Computed values

With revTPSS, we obtain for ordered Pd2Ge0.5Si0.5 (Pmmn) (at 6 GPa) a density of states within about 0.4 eV of the Fermi level of 0.429 states/eV per atom. With HSE03, we obtain for GeSi2 (P3m1) a calculated band gap of 0.61 eV.